CoPdNi4 (C2/m)
functional: HSE06
remark: doubtful: the cells may be in different spin or electronic states, so their differences needn't come from the stated change
DOS within ~0.2 eV of E_F: 0.315 states/eV per atom
spin polarization ratio near the Fermi energy: -30.74 %
largest atomic spin magnetic moment: 2.105 μB

NbW2S3Te3 (Cm), -1.2% biaxial strain in the (100) plane
functional: r2SCAN
DOS within ~0.2 eV of E_F: 0.396 states/eV per atom